We ran r2SCAN on trivalent Si center back-bonded to two Si atoms and one O atom near the Si(001)/HfSiO4 interface (0.6 Å into the Si from interface 2, the lower (001) face of Si against HfSiO4, total charge 0, reaction: Si-H + H2O → Si-OH + H2) (remark: one path at one site in one model; only H's modes are counted; not checked against measurements) and found that its ΔE_ZPE‡ (forward, H) is -0.187 eV, its zero-point vibrational energy (ZPVE) correction to the forward barrier height, deuterium case is -0.132 eV, its ZPVE correction to the reverse reaction barrier with H is -0.044 eV, its ΔE_ZPE,rev (D) is -0.031 eV, its zero-point energy contribution to ΔE of reaction, with hydrogen is -0.143 eV and its zero-point vibrational energy (ZPVE) correction to the energy of reaction, deuterium case is -0.101 eV.

We ran TASK on a single oxygen vacancy with an added SH unit near the amorphous SiO2/amorphous InGaZnO4 heterointerface (0.8 Å into the a-InGaZnO4 from interface 1) (remark: one site in one model; the glass itself may hold the carrier; the passivant doesn't stay bonded at the defect; includes a wider rearrangement of the stack; an unsure charge correction; the same calculation in HSE06 missed its lab check) and found that its ε(+6/+5) − E_VBM, a-InGaZnO4 is 0.62 eV and its ε(+5/+1) − E_VBM, a-InGaZnO4 is 0.95 eV.

We ran r2SCAN on HSE06 geometries on a nearest-neighbor Y_Zr–La_Hf pair in ordered Hf0.5Zr0.5O2 [#7] (polar orthorhombic phase, Hf and Zr in alternate (001) planes, charge -1, spin 1/2, about C1 symmetry, nucleus: Y with 7 O at 2.16 to 2.37 Å, part of the defect, 6.97 Å from the atom with the most spin) (remark: this charge is never the stable one; the defect's images may have set the spin's place; the isotropic part lacks core polarization) and found that its ⁸⁹Y Fermi contact coupling a_iso is 0.17 MHz and its ⁸⁹Y uniaxial hyperfine constant (A∥ − a_iso)/2 is -0.02 MHz.

When the reaction CHCHCCH(O)CH2CH2CCH* → CHCHCCH(O)CH2CH2CC* + H* on Rh(100) is calculated with rev-vdW-DF2 (remark: this method missed its lab check), the activation barrier relative to the adsorbed reactant is 0.70 eV.

We ran HISS on a nearest-neighbor O_N–B_Si pair in β-Si3N4 (N site in a shell of 3 Si, mean radius 1.74 Å, charge states -1 and -2 with net moments of 1 μB and 0 μB respectively, the -1 state being metastable) (remark: one charge is never the lowest (negative U); the pair isn't bound at some charges; this method missed its lab check) and found that its (-/2-) double acceptor level above the valence band is 4.73 eV and its (-/2-) double acceptor level below the conduction band is 1.90 eV.

We ran ωB97M-V/SMD//B3LYP-D4 on HO2⁻ cleavage of the Si–N bond in Si(NH2)(OH)2–N(SiH3)2 (Si3N4 cluster model) in aqueous solution, without O–O bond scission (1 M etchant, 3 more waters treated explicitly, associative channel) (remark: this method missed its lab check; in ωB97M-V/SMD it lies below a neighboring minimum, so is no barrier from that side) and found that its relative Gibbs energy of TS4 (hydrogen transfer, 25 °C, separated reactants taken as zero) is 36.3 kJ mol⁻¹.

We ran HSE06 on a nearest-neighbor Si_Hf–F_O pair in HfO2 [#29] (charge 0, spin 1/2, on the O site with 3 Hf at a mean 2.10 Å, about C1 symmetry, nucleus: O with 1 Si at 1.72 Å and 3 Hf at 2.27 to 2.33 Å, 1.72 Å from the atom with the most spin) (remark: this charge is never the stable one; the electron may be partly the host's own) and found that its isotropic ¹⁷O hyperfine constant A_iso is -58.0 MHz, its A_dip(¹⁷O) (A∥ = A_iso + 2A_dip) is -8.08 MHz, its e²qQ/h for ¹⁷O is -2.97 MHz, its asymmetry parameter η is 0.71, its N↑ − N↓ in the atom's Voronoi cell is 0.053 electrons and its site-projected net spin of s character (PAW sphere) is 0.006 electrons.

We ran r2SCAN+rVV10//rev-vdW-DF2 on the reaction SiH3CH3* → CH3* + SiH3* on Mo/Si-terminated tetragonal MoSi2(110) (remark: not checked against measurements) and found that its reaction energy with each species adsorbed separately is 0.61 eV.

When a free-standing (010) slab of nonpolar orthorhombic (Pbcn) ZrO2 with 6 cation layers (orientation given in the axes of a 5.0 × 5.6 × 5.2 Å cell, both faces clean) is calculated with one-shot HSE06 on r2SCAN+rVV10 orbitals and geometries (remark: not checked against measurements; the Pbcn crystal isn't quite a minimum; it may have no barrier to the lower form; only metastable), the surface energy γ (mean of both faces) is 2.4 J m-2 and the relative energy with the bulk monoclinic (P21/c) phase set to zero is 767.9 meV per cation.

When the third transition state in the aqueous cleavage of the Si-Sb bond of SiH2(OH)-SbH2 (a cluster model of antimony-doped silicon) by water (helped by NH3) (3 further explicit waters, etchant at 1 mol/L, associative path; at this point: H transfer) is calculated with B3LYP-D4/C-PCM, the Si–Sb distance to the leaving group is 4.325 Å and the modulus of the imaginary frequency ω_i is 1262 cm⁻¹.

We ran PBEsol on an anatase TiO2 supercell of 16 formula units with 1 Ti replaced by Bi and 1 H added interstitially (lowest-energy configuration found, zero stress, space group Pm) (remark: not checked against measurements) and found that its min. optical phonon freq. at Γ (49 atoms/cell, no NAC) is 55 cm⁻¹ and its highest Γ-point optical phonon frequency (49-atom cell, without LO-TO splitting) is 3424 cm⁻¹.

We ran HSE06 on Sb_Mg in MgAl2O4 spinel and found that its Sb–O nearest-neighbour bond length for charge 0 is 2.07 Å, its displacement of Sb from the lattice site in charge state 0 is 0.40 Å, its Sb–O nearest-neighbour bond length for charge -1 is 2.10 Å and its displacement of Sb from the lattice site in charge state -1 is 0.49 Å.

When an O atom (of a hydroxyl; neighbours In at 2.17 Å (which has 6 O), In at 2.20 Å (6 O); H at 0.972 Å; 0.97 Å from the defect) at interstitial H (charge -1; as a hydroxyl; nearest metals In at 2.4 Å, In at 2.6 Å, Zn at 2.7 Å, Zn at 2.7 Å and In at 2.8 Å) in a-In-Zn-O (cation ratio In:Zn = 2:1) is calculated with r2SCAN (remark: such values missed their lab check; a learned potential made the glass; it may ionize in a larger cell; metals trap two of the electrons, and in HSE06 such forms are almost never as stable as charge +1), the ¹⁷O quadrupole coupling C_Q (eQV_zz/h) is -5.53 MHz and the electric field gradient asymmetry parameter is 0.55.

We ran r2SCAN with a full core hole on an O atom (neighbours Zn at 1.95 Å (which has 5 O), Ga at 1.98 Å (5 O), Ga at 1.99 Å (5 O), Ga at 2.02 Å (5 O)) in amorphous 1:4:1 indium-gallium-zinc oxide (quenched structure 6, no defects, broadening of 1 eV, energy axis shifted so the ZnO peak matches experiment) (remark: such values missed their lab check; a learned potential made the glass) and found that its X-ray absorption onset E_onset at the O K edge (0.25 Mb criterion) is 532.79 eV, its center of mass of the O K-edge XAS spectrum between 528 and 548 eV is 539.08 eV, its energy position of peak 1 of 2 in the O K-edge X-ray absorption near-edge structure is 535.2 eV and its energy position of oxygen K-edge XANES peak 2 of 2 is 538.6 eV.

We ran r2SCAN on r2SCAN+rVV10 geometries on a C atom (in a molecule with no bond to the surface; bonded to 3 H and C; one of 2 alike) of intact adsorbed HNEt2 on amorphous SiO2 with 4.1 OH per nm² (coverage 0.69 per nm²) (remark: one small patch, and a learned potential made the glass; the surface is metastable, as it has a lower form; at best metastable, as a reacted form is lower) and found that its Q_Bader of C (ground state) is 0.04 e, its Bader charge on core-ionised C, counting the hole's positive charge is -1.11 e, its adsorbate Bader electron gain in the core-hole state (overstates charge transfer) is 0.07 and its spread of initial-state C 1s binding-energy shifts over like sites (maximum minus minimum) is 0.18 eV.

When WCl5 on hydroxylated β-Ga2O3(010) with 5.8 μ1-OH and 5.8 bridging OH per nm² (non-dissociative adsorption, θ = 0.73 nm⁻²) is calculated with r2SCAN+rVV10 (remark: a bond of the surface opens), the E_def,surf is 5.36 eV, the adsorbate contribution to the deformation energy is 2.07 eV, the interaction energy of the deformed adsorbate and surface is -10.07 eV, the nonlocal correlation contribution to the adsorption energy (dispersion) is -0.64 eV, the ΔE_ZPE on adsorption is 0.03 eV and the highest harmonic vibrational frequency of the adsorbate is 371 cm⁻¹.